Computed values

r²SCAN+SOC gives a 2D slab of NbSnS3Se [Cm, no. 8] (layer count 2) a DOS within ~0.2 eV of EF of 0.170 states/eV per atom.

DFT (PBE) predicts that the (110) face of CoCuAs4 [P-1, no. 2] (slab thickness = 11.6 Å) has a DOS within ~0.2 eV of EF of 0.532 states/eV per atom.

DFT-LDA predicts that the (11-20) surface of HfMoN2 [P-6m2] (7.3 Å film) has a DOS within ~0.2 eV of EF of 0.438 states/eV per atom.

rVV10 predicts that a 2D slab of HfSnSe2Te2 [P2/m, no. 10] (layer count 2) (remark: doubtful: the k-mesh, or the interpolation on it, may be too coarse) has a DOS within ~0.2 eV of EF of 0.352 states/eV per atom.

SCAN gives CdO [Fm-3m] (remark: doubtful) a DOS within ~0.2 eV of EF of 0.015 states/eV per atom.

When Fe (Im-3m) is measured, the ordered moment is 2.2 μB (bcc, for Fe, 0 K, neutron diffraction). DFT (PBE) predicts that bcc Fe [Im-3m] has a DOS within ~0.2 eV of EF of 0.926 states/eV per atom, a mean Fermi velocity ⟨vF⟩ of 4.214 10⁵ m/s, a spin polarisation in the vicinity of the Fermi level of 45.61 % and a maximum spin magnetic moment on a single atom of 2.119 Bohr magnetons.

DFT (PBEsol) predicts that the (001) surface of Ni3Al4 [C2/m] (9.0 Å film) (remark: doubtful) has a DOS within ~0.2 eV of EF of 0.534 states/eV per atom.

DFT (PBE) gives the (010) face of rammelsbergite (nickel diarsenide) [Pnnm, no. 58] (slab thickness = 14.4 Å) a DOS within ~0.2 eV of EF of 0.446 states/eV per atom.

DFT (PBE) gives the (11-20) face of CuZnS2 [P3m1, no. 156] (slab thickness = 3.7 Å) a DOS within ~0.2 eV of EF of 0.758 states/eV per atom.

DFT (PBE) gives a (110)-cut slab of zirconium monosulfide (~8 Å thick) a DOS within ~0.2 eV of EF of 0.558 states/eV per atom.

DFT-LDA gives the (110) face of cupric telluride [Fm-3m, no. 225] (slab thickness = 5.7 Å) a DOS within ~0.2 eV of EF of 0.741 states/eV per atom.

optB88-vdW gives a sheet of Ge2P2Te [P-3m1] (2 layers) a DOS within ~0.2 eV of EF of 0.410 states/eV per atom.

r²SCAN+SOC gives a 2D slab of NbWSe4 [Cm, no. 8] (1-layer) a DOS within ~0.2 eV of EF of 0.521 states/eV per atom.

DFT (PBEsol) gives PtGe2 [Pnnm] a DOS within ~0.2 eV of EF of 0.372 states/eV per atom.

WC gives the (11-20) face of magnesium tin nitride [P-6m2, no. 187] (slab thickness = 5.6 Å) (remark: doubtful) a DOS within ~0.2 eV of EF of 0.113 states/eV per atom.

optB88-vdW gives a (11-20)-cut slab of CoPt (roughly 8 Å in thickness, corresponding to a {110} face of the cubic parent) a DOS within ~0.2 eV of EF of 1.260 states/eV per atom, a spin polarisation in the vicinity of the Fermi level of -64.76 % and a maximum spin magnetic moment on a single atom of 2.007 Bohr magnetons.

DFT (PBEsol) gives LiAg2 [P-3m1, no. 164] a DOS within ~0.2 eV of EF of 0.288 states/eV per atom and a mean Fermi velocity ⟨vF⟩ of 10.91 10⁵ m/s.

rSCAN gives a (001)-cut slab of aluminium (~10 Å thick) a DOS within ~0.2 eV of EF of 0.447 states/eV per atom.

DFT (PBE) gives the (11-20) face of WSiC2 [R3m, no. 160] (slab thickness = 4.7 Å) a DOS within ~0.2 eV of EF of 0.450 states/eV per atom.

DFT (PBEsol) predicts that the (10-10) face of Fe2P-type Pt2Ge [P-62m, no. 189] (slab thickness = 5.9 Å) has a DOS within ~0.2 eV of EF of 0.436 states/eV per atom.

r2SCAN meta-GGA predicts that CrAlB3 [Cm, no. 8] (remark: doubtful) has a DOS within ~0.2 eV of EF of 0.144 states/eV per atom.

DFT-LDA gives the (100) face of NiAgCu2 [I-4m2, no. 119] (slab thickness = 5.5 Å) a DOS within ~0.2 eV of EF of 0.766 states/eV per atom.

rev-vdW-DF2 gives the (001) surface of Ta2NbSi6 [C222] (13.1 Å film) a DOS within ~0.2 eV of EF of 0.657 states/eV per atom.

revPBE gives a (110)-cut slab of nickel monoaluminide (t ≈ 12 Å, outermost Al atoms replaced with Sn) a DOS within ~0.2 eV of EF of 0.501 states/eV per atom.

DFT (PBEsol) gives the (10-10) face of RuNi2Si6 [P-3m1, no. 164] (slab thickness = 13.3 Å) a DOS within ~0.2 eV of EF of 0.320 states/eV per atom.

DFT (PBE) gives a (001)-cut slab of tantalum(IV) carbide (~11 Å thick) a DOS within ~0.2 eV of EF of 0.353 states/eV per atom.

DFT-LDA predicts that VSnSe4 [C2/m] has a DOS within ~0.2 eV of EF of 0.606 states/eV per atom, a spin polarisation in the vicinity of the Fermi level of 11.94 % and a maximum spin magnetic moment on a single atom of 0.385 Bohr magnetons.

DFT-LDA predicts that FeNiSi4 [R-3m, no. 166] has a DOS within ~0.2 eV of EF of 0.399 states/eV per atom, an arithmetic mean of the Voigt and Reuss shear moduli of 73.69 GPa, a modulus of elasticity (Hill average) of 196.0 GPa, an elastic stiffness c11 of 300.7 GPa, an elastic stiffness c12 of 140.8 GPa and an elastic stiffness c13 of 131.1 GPa.

DFT-LDA gives the (001) face of AuCuSn2 [Pnnm, no. 58] (slab thickness = 8.6 Å) a DOS within ~0.2 eV of EF of 0.356 states/eV per atom.

DFT (PBE) gives the (111) face of CuAl3 [Pm-3m, no. 221] (slab thickness = 9.1 Å) (remark: doubtful) a DOS within ~0.2 eV of EF of 0.393 states/eV per atom.

PBEsol+D3 gives the (0001) face of Cu3Sn [P63/mmc, no. 194] (slab thickness = 8.6 Å) a DOS within ~0.2 eV of EF of 0.285 states/eV per atom.

DFT (PBEsol) predicts that the (11-20) face of PbSiGe2 [R3m, no. 160] (slab thickness = 6.2 Å) has a DOS within ~0.2 eV of EF of 0.437 states/eV per atom.